With r2SCAN+rVV10 shifted to the HSE06 gap, we obtain for C11H8CdClN3S in P-1 a n(0) of 1.88, an ε∞ of 3.52, a real refractive index (589 nm) of 1.94, a long-wavelength birefringence of 0.374, a refractive-index anisotropy at 589 nm of 0.444 and an Abbe number of 17.
With r2SCAN+rVV10 shifted to the HSE06 gap, we obtain for Ra2SrCl6 in Immm a n(0) of 1.70, an ε∞ of 2.88, a real refractive index (589 nm) of 1.72, a long-wavelength birefringence of 0.003, a refractive-index anisotropy at 589 nm of 0.004 and an Abbe number of 49.
With r2SCAN+rVV10 shifted to the HSE06 gap, we obtain for C₁₄H₁₂O₈S in #2 a n(0) of 1.73, an ε∞ of 2.98, a real refractive index (589 nm) of 1.76, a long-wavelength birefringence of 0.213, a refractive-index anisotropy at 589 nm of 0.243 and an Abbe number of 31.
Calculations on C₁₁H₁₄N₄ in #2 with r2SCAN+rVV10 shifted to the HSE06 gap yield a n(0) of 1.76, an ε∞ of 3.08, a real refractive index (589 nm) of 1.80, a long-wavelength birefringence of 0.213, a refractive-index anisotropy at 589 nm of 0.241 and an Abbe number of 26.
With r2SCAN+rVV10 shifted to the HSE06 gap, we obtain for VSeI in #119 a n(0) of 2.88, an ε∞ of 8.28, a real refractive index (589 nm) of 3.05, a long-wavelength birefringence of 0.029, a refractive-index anisotropy at 589 nm of 0.310 and a threshold energy for direct absorption of 1 per micrometer of 1.48 eV.
With r2SCAN+U+rVV10 shifted to the HSE06 gap, we obtain for Co(AsF₃)₂(AsF₆)₂ in #14 a n(0) of 1.50, an ε∞ of 2.24, a real refractive index (589 nm) of 1.51, a long-wavelength birefringence of 0.010, a refractive-index anisotropy at 589 nm of 0.010 and an Abbe number of 64.
With r2SCAN+U shifted to the HSE06 gap, we obtain for Ba₂NiPoO₆ in #12 a n(0) of 2.16, an ε∞ of 4.65, a real refractive index (589 nm) of 2.32, a long-wavelength birefringence of 0.046, a refractive-index anisotropy at 589 nm of 0.032 and a threshold energy for direct absorption of 1 per micrometer of 2.43 eV.
Calculations on SrLuSi₄N₇ in #186 with r2SCAN shifted to the HSE06 gap yield a n(0) of 2.12, an ε∞ of 4.51, a real refractive index (589 nm) of 2.17, a long-wavelength birefringence of 0.010, a refractive-index anisotropy at 589 nm of 0.013 and an Abbe number of 36.
Calculations on MgTeO4 in P2/c with r2SCAN shifted to the HSE06 gap yield a n(0) of 1.88, an ε∞ of 3.53, a real refractive index (589 nm) of 1.91, a long-wavelength birefringence of 0.071, a refractive-index anisotropy at 589 nm of 0.075 and an Abbe number of 34.
With r2SCAN shifted to the HSE06 gap, we obtain for SrRhF6 in R-3 a n(0) of 1.62, an ε∞ of 2.64, a real refractive index (589 nm) of 1.72, a long-wavelength birefringence of 0.026, a refractive-index anisotropy at 589 nm of 0.066 and a threshold energy for direct absorption of 1 per micrometer of 2.37 eV.
With r2SCAN shifted to the HSE06 gap, we obtain for K3Pu(BO3)2 in C2/m a n(0) of 1.66, an ε∞ of 2.75, a real refractive index (589 nm) of 1.68, a long-wavelength birefringence of 0.042, a refractive-index anisotropy at 589 nm of 0.047 and an Abbe number of 35.
Calculations on RbAgGa2Br8 in P-3 with r2SCAN+rVV10 shifted to the HSE06 gap yield a n(0) of 1.88, an ε∞ of 3.52, a real refractive index (589 nm) of 1.92, a long-wavelength birefringence of 0.011, a refractive-index anisotropy at 589 nm of 0.013 and an Abbe number of 26.
Calculations on the lithium scandium plutonium telluride Li₃ScPu₂Te₆ in #12 with r2SCAN+rVV10 shifted to the HSE06 gap yield a n(0) of 2.77, an ε∞ of 7.69, a real refractive index (589 nm) of 3.19, a long-wavelength birefringence of 0.211, a refractive-index anisotropy at 589 nm of 0.395 and a threshold energy for direct absorption of 1 per micrometer of 1.96 eV.
Calculations on C₁₅H₁₂Br₂N₂ in #2 with r2SCAN+rVV10 shifted to the HSE06 gap yield a n(0) of 1.81, an ε∞ of 3.28, a real refractive index (589 nm) of 1.86, a long-wavelength birefringence of 0.085, a refractive-index anisotropy at 589 nm of 0.094 and an Abbe number of 24.
Calculations on K₂Fe(CO₃)(PO₄) in #11 with r2SCAN+U shifted to the HSE06 gap yield a n(0) of 1.63, an ε∞ of 2.65, a real refractive index (589 nm) of 1.66, a long-wavelength birefringence of 0.105, a refractive-index anisotropy at 589 nm of 0.118 and an Abbe number of 24.
Calculations on CaCu2SiS4 in I-42m with r2SCAN shifted to the HSE06 gap yield a n(0) of 2.39, an ε∞ of 5.73, a real refractive index (589 nm) of 2.52, a long-wavelength birefringence of 0.080, a refractive-index anisotropy at 589 nm of 0.093 and an Abbe number of 15.